DFT results

La3CuGeS7 (P63) was studied in hybrid DFT (HSE06), where its calculated smallest valence-to-conduction band separation at the same k-point equals 2.93 eV, its crystal density equals 4.73 g cm⁻³ and its E_hull (compound itself excluded from the hull) equals -55 meV/atom. As measured, La3CuGeS7 (P63) has a band gap of 2.57 eV (hexagonal, approximate value).
monoclinic ZnAgCa (No. 12) was studied in r²SCAN+rVV10, where its crystal density equals 5.51 g cm⁻³, its E_hull (compound itself excluded from the hull) equals 2 meV/atom, its cohesive energy (E_coh) equals 2.64 eV atom⁻¹ and its D(EF) equals 0.53 per eV per atom.
A (100) slab of monoclinic Ti3Ca2O8 (No. 12) (against: water) was studied in band alignment (HSE06, as a correction to r²SCAN+rVV10), where its HER driving force of conduction-band electrons at pH 7 from HSE06 equals 3.98 eV, its VBM offset below the O₂/H₂O redox level at pH 7 (HSE06) equals -0.79 eV and its lesser of the available HER and OER overpotentials in neutral water at the HSE06 level equals -0.79 eV.
Within r²SCANh, Sr15NiGe16O48 (Imm2) (remark: the magnetic order is undecided) is found to have a largest local moment of 1.65 Bohr magnetons and a saturation magnetisation μ_0M_s of 0.03 T.